clean Cu(111), surface Cu atom (bonded to 9 Cu, and to N of the adsorbate; 0.1 Å above the adsorbate-free surface's top heavy atom) beside intact adsorbed SiH3(NMe2), coverage 1.14 per nm²; r2SCAN on r2SCAN+rVV10 geometries; ground-state q_Bader(Cu): 0.14 e; final-state Bader charge of Cu, including the core-hole charge: 0.64 e